When BaCu4As3 in P4/mmm is calculated with DFT (r2SCAN), the ΔEf is -0.39 eV/atom.
We ran DFT (r2SCAN) on Nb5Ga3 in I4/mcm and found that its shear modulus is 85 GPa and its Young's modulus is 220 GPa.